Calculated properties

When the initial uptake of tricarbonyl(trimethylenemethane)ruthenium after the inhibitor trimethoxy(propyl)silane (100 Pa; a full layer wherever it stays) on clean tungsten (110) versus OH-terminated amorphous SiO2 (4.1 OH/nm²) (precursor pressure at the surface 10 Pa) is calculated with transition-state theory on r²SCAN+rVV10 (no better than guessing on published processes) (remark: this method missed its lab check on sticking probabilities; first steps on ideal surfaces, not a film's selectivity; one patch of a glass that a learned potential made; the reference surface relaxed to a lower form; the slab has a lower form; this approach missed its lab check on selectivity), the log10 of the uptake rate on W(110) over that on SiO2 (150 °C) is -9.7. When wurtzite AlN with Sc on 25% of the cation sites ((0001) film at +2% biaxial strain, one quasi-random Al36Sc12N48 cell, uniform polarization reversal through the layered hexagonal structure) is calculated with r²SCAN+rVV10, the spontaneous polarization (half the charge switched along c) is 103.9 μC/cm², the mean travel of the anions relative to the cations is 0.962 Å and the effective charge of an anion over its travel is -3.07 e. When layered hexagonal (held flat) GaN with Zn on 16.7% of the cation sites and Nb on 8.33% of the cation sites (stress-free, one quasi-random Ga36Zn8Nb4N48 cell) is calculated with LDA (remark: not checked against measurements), the lattice constant a is 3.317 Å and the lattice constant c is 4.643 Å. We ran r²SCAN+rVV10 on the removal of one surface atom as CuCl(g) on Cl-adsorbed Cu(100) (θ = 11.8 Cl/nm², initially adsorbate-free surface) (in-plane supercell area: 1.01 nm2) (remark: not checked against measurements; a rebuilt layer, which a real surface needn't reach; an upper bound) and found that its removal energy (at the easiest site found, with any ligands taken from the surface) is 3.02 eV. When Mg on Ca's site in CaF2 in Fm-3m is calculated with r²SCAN with HSE06 band edges (remark: a charge may not be stable; a further charge may be stable), the lowest stable charge is -2 e. When 1-hexyne adsorbed on amorphous SiO2 with 4.1 OH per nm² (1.45 nm² cell, gas at 10 Pa) is calculated with transition-state theory on r²SCAN+rVV10 (remark: not checked against measurements; one patch of a glass that a learned potential made; the slab has a lower form), the log10 of the equilibrium fractional coverage by the intact molecule, ignoring reactions (250 °C) is -4.7. We ran scalar-relativistic MP2 on a two-atom system of uncharged Si and Zn in free space (zero of energy at infinitely separated atoms, lowest electronic state obtained) (remark: not checked against measurements) and found that its interaction energy (0.5 Å apart) is 820.4 eV, its interaction energy (0.6 Å apart) is 481.0 eV, its interaction energy (0.7 Å apart) is 278.9 eV, its interaction energy (0.8 Å apart) is 161.6 eV, its interaction energy (0.9 Å apart) is 97.42 eV and its interaction energy (1 Å apart) is 61.41 eV. When gaseous Ru(iPrCp)⁺ (cation of: (isopropylcyclopentadienyl)ruthenium) is calculated with ωB97M-V//ωB97X-D3(BJ), the ground-state spin multiplicity is 1.